Formula; Symmetry; Case; Method; Remark; Result
trigonal AcScSeO6; P312; lattice parameters set to AcScTeO6 values; HSE06+BSE; -; "binding energy of the lowest zero-momentum exciton 0.884 eV; RI at 589 nm (incl. excitons) 2.038"
monoclinic ordered Sn0.75Ge0.25S; Pm; -; LDA; -; m_e* 0.23 m_0
cubic YCu4Ag; F-43m; -; optB86b-vdW; -; average volume per atom 14.9 Å3/atom
tetragonal SrNi2As2; I4/mmm; (100) in-plane biaxial strain of -1.5%; GGA-PBEsol; -; "electronic density of states near the Fermi level (within about 0.2 eV) 0.524 states/eV per atom; strain energy per atom 4.305 meV atom⁻¹; average of the two in-plane principal stresses (tension taken as positive) -2.827 GPa"
orthorhombic NbW3; Immm; at p = 4 GPa; SevenNet-0 (machine-learned potential); -; lowest zone-center optical phonon frequency (negative if imaginary) 80.45 cm-1
orthorhombic Y2ZnSi2; Immm; -; r²SCAN; doubtful: two programs disagree under PBEsol; mean Zn-site bond distance (CN = 4) 2.609 Å
PdCu2; C2/m; at 8 GPa; GGA-PBEsol; -; average volume per atom 12.0 Å3/atom
orthorhombic CaScGe2; Amm2; -; GGA-PBEsol; -; resistivity ρ at 300 K 36.0 μΩ-cm
orthorhombic Be4SO3; Amm2; (001) in-plane biaxial strain of -2%; r2SCAN+D3(BJ); -; static relative permittivity 8.5
rhombohedral HgIn4Sb4S; R3m; uniaxial strain ∥ [1-100]: +1%; HSE12; -; "theoretical min. direct gap 0.369 eV; strain energy per atom 0.467 meV atom⁻¹; tension-positive uniaxial stress 0.420 GPa"
rhombohedral LaPdNiZn; R3m; -; PET-OMat-S (machine-learned potential); -; formation energy per atom -0.55 eV per atom
monoclinic YCuAl; C2/m; -; vdW-DF2; -; average volume per atom 20.6 Å3/atom
full-Heusler MnNi2Al; -; -; HISS; -; "electronic density of states near the Fermi level (within about 0.2 eV) 0.103 states/eV per atom; spin polarization near E_F 94.25 %; max. atomic spin moment m_s 4.219 Bohr magnetons"
orthorhombic Li2SiS3; Cmc2_1; at p = 2 GPa; GW (G0W0 from HSE06); -; theoretical band gap 5.17 eV
KCdSbBr6; P312; -; r²SCAN; -; average volume per atom 35.9 Å3/atom
TiNb2C2; R-3m; -; GGA-PBEsol; -; "ρλ perpendicular to the c-axis 25.10 10⁻¹⁶ Ω m²; ρλ figure of merit for c-axis transport 25.46 10⁻¹⁶ Ω m²; ν_H 0.264; longitudinal wave speed c_L in a polycrystal 7.729 km/s; transverse sound velocity v_t of the polycrystalline aggregate 4.375 km/s; Debye temperature from elastic constants 628.4 K"
Sc2InSb; R-3m; -; HSE; -; "second-order elastic constant C13 47.10 GPa; second-order elastic constant C33 104.2 GPa; second-order elastic constant C44 47.56 GPa; ν_H 0.294; longitudinal wave speed c_L in a polycrystal 4.331 km/s; transverse sound velocity v_t of the polycrystalline aggregate 2.338 km/s"
cubic Mg6SnO8; Fm-3m; -; MACE-MPA-0 (machine-learned potential); -; "longitudinal wave speed c_L in a polycrystal 7.687 km/s; transverse sound velocity v_t of the polycrystalline aggregate 4.516 km/s; Debye temperature from elastic constants 672.9 K"
orthorhombic Tl2Na2TiTe4; C222; lattice parameters set to Cs2Na2TiTe4 values; LDA; -; theoretical band gap 1.13 eV
monoclinic Cs3K3BrCl2I3; Cm; -; r2SCAN+D4; doubtful: it includes the strain energy of another functional's geometry; formation energy per atom -2.04 eV per atom
Na2LaScSeS3; Pm; -; MACE-MPA-0 (machine-learned potential); without LO-TO splitting; highest phonon wavenumber at q = 0 (without LO–TO splitting) 265 cm-1
rhombohedral CdGaAsS; R3m; (0001) in-plane biaxial strain of -1%; WC; -; theoretical min. direct gap 0.428 eV
Rb2ThAu2Se4; C2/m; -; r²SCAN; -; "crystallographic density D_x 6.883 g/cc; mean nearest-neighbour (NN) spacing 2.818 Å; unit-cell parameter a 16.21 Å; unit-cell parameter b 4.360 Å; unit-cell parameter c 8.097 Å; conventional unit cell angle β 110.2 °"
monoclinic BaSrBiTaO6; Cm; -; GGA-PBEsol; -; m_e* 0.58 m_0